* SiO₂(101) (α-cristobalite, OSiMe3: 2.4 nm⁻², OH: 2.4 nm⁻²), surface C atom (bonded to 3 H, and to B of the adsorbate; 1.1 Å below the adsorbate-free surface's top heavy atom) beside reacted BCl3 (split into CH3BCl2 (with CH3 from the slab, with no bond to the surface) and Cl (on Si)), coverage = 0.61/nm2: r2SCAN ΔSCF on r2SCAN+rVV10 geometries (remark: its lab check passed, but had no case like this; one of several forms of this termination; other products may be lower) C 1s binding energy (referenced to the vacuum level of the adsorbate-free surface, calibrated to one measured line) 288.86 eV
* surface-hydroxylated m-HfO₂(1̄11) (2.3 OH_t and 2.3 OH_br per nm²), C atom (bonded to 3 H and C) of intact adsorbed EtOH, coverage = 0.76/nm2: PBEsol ΔSCF on r2SCAN+rVV10 geometries (remark: its lab check passed, but had no case like this) C 1s binding energy (referenced to the vacuum level of the adsorbate-free surface, calibrated to one measured line) 290.33 eV
* bare Ru(0001), C atom (bonded to N and 3 C) of intact adsorbed tBuNH2, coverage 0.99 per nm²: PBEsol ΔSCF on r2SCAN+rVV10 geometries (remark: its lab check passed, but had no case like this) C 1s core-electron binding energy (CEBE) from E_F on a scale anchored to one measured line 286.37 eV
* Si(100)-(2×1):H with H–Si–Si–H dimers, C atom (in C2H6Al; bonded to 3 H and Al; one of 2 alike) of reacted AlHMe2 (inserted into a surface Si-Si bond), coverage = 0.85/nm2: PBEsol ΔSCF on r2SCAN+rVV10 geometries (remark: its lab check passed, but had no case like this; other products may be lower) C 1s binding energy (referenced to the vacuum level of the adsorbate-free surface, calibrated to one measured line) 288.09 eV